formula  system  method  remark  result
amorphous Ta2O5 surface with an OH density of 4.7 nm⁻²  reaction O-H* + MoO2Cl2 → O-MoO2Cl* + HCl, 1.27 nm² cell, gas at 10 Pa  transition-state theory on ωB97M-V//r2SCAN+rVV10  r2SCAN+rVV10 missed its lab check on sticking probabilities; a higher saddle may lie on the way; a lower path may exist; a proton moves first, over the path's highest saddle; includes a surface proton's move; one patch of a glass that a learned potential made; other bonds change too; the slab has a lower form; with estimated vibrations  log10 of the net rate per site in s⁻¹ at 150 °C, ignoring competing reactions 4.3; log10 of the net rate per site in s⁻¹ at 250 °C, ignoring competing reactions 4.2; log10 of the net rate per site in s⁻¹ at 350 °C, ignoring competing reactions 4.2; log10 of the net rate per site in s⁻¹ at 450 °C, ignoring competing reactions 4.1
amorphous SiO2 with 4.1 OH per nm²  O atom (in O2S; bonded to S) of reacted SO2 (inserted into a surface Si-O bond), coverage 0.69 per nm²  HSE06 ΔSCF on r2SCAN+rVV10 geometries  not checked against measurements; one small patch, and a learned potential made the glass; the surface is metastable, as it has a lower form; other products may be lower  O 1s core-level shift (CLS) from the line of O bound to S in gas-phase SO2 -1.66 eV
AlN  germanium at the nitrogen position, charge +2, spin 3/2, about C3v symmetry, nucleus: Al with 4 N at 1.85 to 1.94 Å and 1 Al at 2.61 Å, 4.63 Å from the atom with the most spin, mean of 3 alike  r2SCAN on HSE06 geometries  the sign means little, as η is near 1  aluminum-27 nuclear quadrupole coupling eQV_zz/h -7.61 MHz
the reaction CHCHCHCHCC* + O* → CCHCHCHCC* + OH* on Cu(111)  -  harmonic transition-state theory on r2SCAN+rVV10//rev-vdW-DF2  the same calculation in rev-vdW-DF2 missed its lab check on barriers  log10 k_fwd (s⁻¹ per site, unit coverages) at 200 °C 4.2; log10 k_fwd (s⁻¹ per site, unit coverages) at 300 °C 5.8; log10 k_fwd (s⁻¹ per site, unit coverages) at 400 °C 7.0; log10 of the reverse reaction rate per site in s⁻¹ at unit coverages and 300 °C 1.6